Simulation summary

Formula & Symmetry & Theory & Theoretical band gap [eV] \\
\hline
tetragonal ordered Mg$_{0.8}$Cd$_{0.2}$Te & I$\bar{4}$, #82 & HSE06 hybrid DFT & 2.90 \\